{"formula": "WC-type NbN (11-20)", "sg": "#187", "case": "d_slab = 5.8 Å", "xc": "DFT-r2SCAN", "surface energy [J/m2]": 3.13}
{"formula": "orthorhombic PbF2 (001)", "case": "d_slab = 11.7 Å", "xc": "CHGNet 0.3.0 (machine-learned potential)", "surface energy [J/m2]": 0.16}
{"formula": "Al2AsSb (11-20)", "sg": "#160", "case": "d_slab = 6.3 Å", "xc": "PET-OMat-S+D3(BJ) (machine-learned potential)", "surface energy [J/m2]": 0.81}
{"formula": "TlAlPAs (11-20)", "sg": "#156", "case": "d_slab = 8.2 Å", "xc": "PET-OMAD-S (machine-learned potential)", "surface energy [J/m2]": 0.45}
{"formula": "AuInTe2 (gold indium telluride)", "sg": "#156", "case": "(11-20) surface plane, d_slab = 9.1 Å", "xc": "DFT (LDA)", "remark": "doubtful: it includes the strain energy of another functional's geometry", "surface energy [J/m2]": 0.22}
{"formula": "norsethite BaMgC2O6 (11-20)", "sg": "#166", "case": "d_slab = 7.5 Å", "xc": "SevenNet-l3i5 (machine-learned potential)", "surface energy [J/m2]": 0.74}
{"formula": "Hg2SeTe (11-20)", "sg": "#156", "case": "d_slab = 4.4 Å", "xc": "DFT (LDA)", "surface energy [J/m2]": 0.20}
{"formula": "NiS (nickel sulfide)", "sg": "#225", "case": "(001) surface plane, d_slab = 4.7 Å", "xc": "DFT-PBE", "remark": "doubtful: it includes the strain energy of another functional's geometry", "surface energy [J/m2]": 0.14}
{"formula": "HfZrSi2", "sg": "Pmc21", "case": "(010) surface, 10.5 Å film", "xc": "PET-OMat-S (machine-learned potential)", "surface energy [J/m2]": 2.14}
{"formula": "MnP-type NiGe (100)", "case": "d_slab = 8.1 Å", "xc": "DFT-r2SCAN", "remark": "doubtful: it includes the strain energy of another functional's geometry", "surface energy [J/m2]": 1.96}
{"formula": "Hf-Zr-Al compound HfZrAl6", "sg": "#107", "case": "(100) surface plane, d_slab = 6.0 Å", "xc": "DFT-PBEsol", "surface energy [J/m2]": 1.89}
{"formula": "PbSnSeTe (11-20)", "sg": "#160", "case": "d_slab = 8.8 Å", "xc": "DFT (LDA)", "surface energy [J/m2]": 0.39}
{"formula": "SrIn2P2", "sg": "P63/mmc", "case": "(11-20) surface, 6.1 Å film", "xc": "DFT-PBEsol", "surface energy [J/m2]": 0.88}
{"formula": "anti-CdI2-type Ta2C (11-20)", "case": "d_slab = 6.2 Å", "xc": "DFT-PBEsol", "surface energy [J/m2]": 3.90}
{"formula": "Sr2LaTaAs4 (strontium lanthanum tantalum arsenide)", "sg": "#12", "case": "(100) surface plane, d_slab = 21.4 Å", "xc": "DFT-r2SCAN", "remark": "doubtful: it includes the strain energy of another functional's geometry", "surface energy [J/m2]": 1.24}
{"formula": "L12 Fe3Pt", "sg": "Pm-3m", "case": "(111) surface, 4.2 Å film", "xc": "DFT-PBEsol", "surface energy [J/m2]": 2.23}
{"formula": "C54 TiSi2", "sg": "Fddd", "case": "(001) surface, 12.8 Å film", "xc": "DFT-PBE", "remark": "doubtful: it includes the strain energy of another functional's geometry", "surface energy [J/m2]": 1.92}
{"formula": "zinc blende CdS (110)", "sg": "#216", "case": "d_slab = 18.6 Å", "xc": "DFT-PBEsol", "surface energy [J/m2]": 0.43}
{"formula": "α-PbO2-type SnO2 (001)", "sg": "#60", "case": "d_slab = 5.3 Å", "xc": "CHGNet 0.3.0 (machine-learned potential)", "surface energy [J/m2]": 0.97}
{"formula": "ScAuGa", "sg": "P63mc", "case": "(11-20) surface, 4.4 Å film", "xc": "DFT-r2SCAN", "remark": "doubtful: it includes the strain energy of another functional's geometry", "surface energy [J/m2]": 1.42}
{"formula": "rock salt ScS (110)", "case": "d_slab = 5.5 Å", "xc": "MACE-MPA-0 (machine-learned potential)", "surface energy [J/m2]": 0.89}
{"formula": "Sb4S3Te3 (010)", "sg": "#12", "case": "d_slab = 6.1 Å", "xc": "DFT-r2SCAN", "remark": "doubtful: it includes the strain energy of another functional's geometry", "surface energy [J/m2]": 0.37}
{"formula": "In2CS (11-20)", "sg": "#156", "case": "d_slab = 5.7 Å", "xc": "PET-MAD-S 1.6 (machine-learned potential)", "surface energy [J/m2]": 0.94}
{"formula": "FeCoB2 (iron cobalt boride)", "sg": "#31", "case": "(100) surface plane, d_slab = 6.0 Å", "xc": "DFT-PBEsol", "surface energy [J/m2]": 3.44}
{"formula": "TiVC2", "sg": "R-3m", "case": "(11-20) surface, 7.5 Å film", "xc": "DFT-PBE", "surface energy [J/m2]": 3.22}
{"formula": "HfZrO4 (hafnium zirconium oxide)", "sg": "#11", "case": "(010) surface plane, d_slab = 3.6 Å", "xc": "DFT-PBE", "surface energy [J/m2]": 0.81}
{"formula": "w-BN (11-20)", "sg": "#186", "case": "d_slab = 12.8 Å", "xc": "CHGNet 0.3.0 (machine-learned potential)", "surface energy [J/m2]": 1.22}
{"formula": "La-Sn compound LaSn2", "sg": "#65", "case": "(100) surface plane, d_slab = 4.5 Å", "xc": "revPBE", "remark": "doubtful: it includes the strain energy of another functional's geometry", "surface energy [J/m2]": 0.74}
{"formula": "CuInSe2 (copper indium selenide)", "sg": "#160", "case": "(11-20) surface plane, d_slab = 8.2 Å", "xc": "DFT-PBE", "surface energy [J/m2]": 0.27}
{"formula": "bcc Ta (110)", "case": "d_slab = 7.0 Å", "xc": "DFT (LDA)", "remark": "doubtful: it includes the strain energy of another functional's geometry", "surface energy [J/m2]": 2.68, "measured": "Ta (Im-3m): mean surface energy = 2.5 J/m² (solid-vapor, at the melting point)"}
{"formula": "Mg4InSb (magnesium indium antimonide)", "sg": "#166", "case": "(11-20) surface plane, d_slab = 7.1 Å", "xc": "MACE-MPA-0 (machine-learned potential)", "surface energy [J/m2]": 0.48}
{"formula": "HfOS", "sg": "P213", "case": "(001) surface, 11.3 Å film", "xc": "DFT-PBEsol", "surface energy [J/m2]": 1.65}